compound & symmetry & theory & remark & highest optical phonon frequency at Γ [cm-1] \\
\hline
NiTa7 & P4/mmm & r2SCAN & without LO-TO splitting & 196 \\
trigonal InHgCsI6 & No. 149 & LDA & without LO-TO splitting & 151 \\